DFT results

Crystal	Space group	System	Theory	Remark	Result
hydroxylated m-ZrO₂(001) with 7.5 bridging OH per nm²	-	reaction O-Ta(NMe2)4* + H2O → O-Ta(NMe2)3(OH)* + HNMe2 (co-reactant's ligand exchange; following O-H* + Ta(NMe2)5 → O-Ta(NMe2)4* + HNMe2; the grafted Ta is bonded to two O of the surface), 1.07 nm² cell	r²SCAN+rVV10	the saddle covers only a later part of the step; charges from the smooth valence density	Bader charge of the reacting Zr atom at the transition state 2.64 e; Bader charge of the reacting Ta atom at the transition state 2.77 e; Bader charge of the reacting N atom at the transition state -1.17 e
amorphous Ga-Zn oxide (Ga:Zn = 2:1)	-	Ga atom (neighbours O at 1.80, 1.80 and 1.92 Å; nearest metal Ga at 2.80 Å; 1.65 Å from the defect) with the most spin in its sphere at an O vacancy with one H 3.6 Å away (charge 0; as H on metal; the missing O was bonded to 2 Ga and 1 Zn; the metals nearest to the vacant site are Ga at 1.6 Å, Ga at 1.8 Å, Zn at 2.1 Å, Ga at 3.2 Å and Ga at 3.3 Å)	r2SCAN meta-GGA	a learned potential made the glass; this form is never the stable one in HSE06	net s spin on the atom (in its PAW sphere) 0.055 electrons; net p spin on the atom (in its PAW sphere) 0.093 electrons; net d spin on the atom (in its PAW sphere) 0.015 electrons
bare monoclinic-phase HfO₂ (1̄11) substrate	-	C atom (bonded to 3 H and N; C-N 1.43 Å) of intact adsorbed Ta(NMe2)5, coverage 0.76 per nm²	r²SCAN+rVV10	partly dissociated, with a bond stretched by over 18%	shortest bond length C-H 1.09 Å; longest bond length C-H 1.10 Å; height above the adsorbate-free surface's top heavy atom 1.6 Å
La₂O₃ (0001) (hexagonal, hydroxylated, 10.0 OH/nm²)	-	reaction O-H* + ZrCl4 → O-ZrCl3* + HCl (first ligand exchange), 1.20 nm² cell	transition-state theory on ωB97M-V//r²SCAN+rVV10	r2SCAN+rVV10 missed its lab check on barriers; a higher saddle may lie on the way; the products lie above the transition state	log10 of the rate constant of crossing the barrier in s⁻¹ (from an intermediate, 100 °C) 2.4; log10 of the rate constant of crossing the barrier in s⁻¹ (from an intermediate, 200 °C) 4.7; log10 of the rate constant of crossing the barrier in s⁻¹ (from an intermediate, 300 °C) 6.3; log10 of the rate constant of crossing the barrier in s⁻¹ (from an intermediate, 400 °C) 7.3
anatase TiO2 with 2 Y for Ti and 1 W for Ti in 16 formula units	-	lowest arrangement found, stress-free, space group P1, the ideal anatase cell's axes a ≤ b	r²SCAN+rVV10	not checked against measurements; includes local shifts around the defects	mean polar displacement of Ti along a 0.021 Å; mean polar displacement of Ti along b 0.013 Å; mean polar displacement of Ti along c 0.002 Å
α-cristobalite SiO2(101) with 4.9 single silanols per nm²	-	O atom (in C3H8O3V; bonded to H and V; donating an H bond to O) of the adsorbed product of the step O-VO(OiPr)2* + H2O → O-VO(OH)(OiPr)* + iPrOH (earlier: VO(OiPr)3 binds at O-H and loses OiPr as iPrOH), coverage 0.61 per nm²	r²SCAN ΔSCF on r²SCAN+rVV10 geometries	its lab check passed, but had no case like this; the product may have lower forms	core-level O 1s binding energy (from the vacuum level of the adsorbate-free surface, calibrated to one measured line) 537.51 eV; core-level O 1s binding-energy shift (relative to the substrate's own line) -0.46 eV; initial-state part of the O 1s shift (relative to the substrate's own line) 0.23 eV; final-state (screening) part of the O 1s shift (relative to the substrate's own line) -0.69 eV
bixbyite In2O3	Ia-3	Ir on In's site, charge +1, spin 1/2, on the In site with 6 O at a mean 2.18 Å, about Ci symmetry, nucleus: O with 4 In at 2.11 to 2.24 Å, 4.07 Å from the atom with the most spin, mean of 2 alike	HSE06 hybrid DFT	-	isotropic ¹⁷O hyperfine coupling a -4.51 MHz; axial ¹⁷O hyperfine coupling b (A∥ = a + 2b) -1.85 MHz; quadrupole coupling eQVzz/h of ¹⁷O -1.62 MHz; field-gradient asymmetry η 0.80; net spin on the atom (in its Voronoi cell) 0.010 electrons; net s spin on the atom (in its PAW sphere) 0.001 electrons
strontium-doped Hf₀.₅Zr₀.₅O₂ in the polar Pca2_1 phase, Sr on 3.12% of cation sites with compensating V_O on 1.56% of O sites	-	clamped to the polar phase's (001) plane at +3% biaxial strain, in its own lowest orientation, one quasi-random Zr16Hf15SrO63 cell	r²SCAN+rVV10	-	mean Bader charge of Sr 1.60 e; mean Bader charge of Hf 2.73 e; mean Bader charge of Zr 2.69 e; mean Bader charge of O -1.36 e
m-Hf₀.₅Zr₀.₅O₂ (001) slab in vacuum (P21/c, 2 cation layers)	-	Hf and Zr in alternate planes, with 2 × (O replaced by 2 F) on each face per 27 Å² cell	PBEsol on r²SCAN+rVV10 geometries	not checked against measurements	magnitude of the difference between its faces' vacuum levels 0.07 eV
amorphous InGaO_x (In/Ga = 1/1)	-	O atom (of a hydroxyl; neighbours In at 2.18 Å (which has 4 O), In at 2.24 Å (6 O), Ga at 2.24 Å (5 O); H at 0.976 Å; 0.98 Å from the defect) at interstitial H (charge -1; as a hydroxyl; nearest metals In at 2.4 Å, Ga at 2.6 Å, In at 2.8 Å, Ga at 3.1 Å and Ga at 3.3 Å)	r2SCAN meta-GGA	such values missed their lab check; a learned potential made the glass; metals trap two of the electrons, and in HSE06 such forms are almost never as stable as charge +1	quadrupole coupling C_Q of ¹⁷O -5.65 MHz; field-gradient asymmetry η 0.54
gaseous AuCl	-	name: gold monochloride	B2GP-PLYP-D3(BJ)//ωB97X-D3(BJ)	this method's mean absolute error is over its lab check's limit	adiabatic electron affinity 2.13 eV
wurtzite GaN	P63mc	Cd on Ga's site next to Sc on Ga's site, charge 0, spin 1/2, about Cs symmetry, nucleus: Sc with 4 N at 2.04 to 2.07 Å, part of the defect, 5.2 Å from the atom with the most spin	PBEsol on HSE06 geometries	-	net spin on the atom (in its Voronoi cell) 0.008 electrons